Computed values

MACE-MPA-0 (machine-learned potential) gives Hf5Si4N in R-3m a G<sub>VRH</sub> of 48.05 GPa, a Hill Young's modulus E<sub>H</sub> of 129.5 GPa, a c<sub>11</sub> of 180.9 GPa, a c<sub>12</sub> of 106.6 GPa, a c<sub>13</sub> of 126.9 GPa and a c<sub>33</sub> of 202.6 GPa. DFT (PBEsol) gives a 2D sheet of tungsten disulfide an ionization potential (IP) of 5.74 eV. rev-vdW-DF2+U gives SrAl<sub>2</sub>ZrO<sub>6</sub> in R32 an electron effective mass m* of 1.95 m_e. PET-OMAD-S (machine-learned potential) predicts that AlB<sub>5</sub>Sb<sub>6</sub> in P-6m2 (remark: doubtful: it includes the strain energy of another functional's geometry) has a ΔH<sub>f</sub> of 0.99 eV per atom. SevenNet-l3i5 (machine-learned potential) predicts that Mn<sub>3</sub>AlC in Pm-3m (under an applied pressure of 5 GPa) has a volume per atom of 10.8 Å³ per atom. DFT (PBEsol) gives LuGaO<sub>3</sub> in C2/m a calculated E<sub>g</sub> of 2.78 eV. LAK predicts that NaNdZr<sub>2</sub>O<sub>6</sub> in Fm-3m has a magnetic moment per atom of 0.30 μB per atom. DFT (PBE) predicts that cubic double perovskite Sr2CdWO6 in Fm-3m (at 2 GPa) (remark: doubtful) has a direction-averaged hole mass m<sub>h</sub> (harmonic mean) of 0.624 m_e. HSE06@PBE predicts that Pb2AlTaO6 in P4/mmm has a calculated lowest direct band-gap energy E<sub>dir</sub> of 2.903 eV. r²SCAN+D4 gives ordered InTe<sub>0.5</sub>Se<sub>0.5</sub> in P6<sub>3</sub>mc a calculated lowest direct band-gap energy E<sub>dir</sub> of 0.600 eV. SevenNet-l3i5 (machine-learned potential) gives marcasite-type FeSe2 in Pnnm a lowest zone-center optical phonon frequency (negative if imaginary) of 121.6 1/cm. DFT (PBEsol) predicts that RbLaSn<sub>2</sub>S<sub>6</sub> in P4/mmm has a ΔH<sub>f</sub> of -0.92 eV per atom.